First-principles data

[DD-PBE0 on HSE06 geometries] wurtzite AlN (P63mc), Sb on N's site, charge +1, spin 1/2, about C3v symmetry, nucleus: Al with 4 N at 1.88 to 1.89 Å, 4.56 Å from the atom with the most spin, mean of 6 alike: quadrupole coupling constant CQ(²⁷Al) = 0.93 MHz, local spin population from Voronoi analysis = 0.002 electrons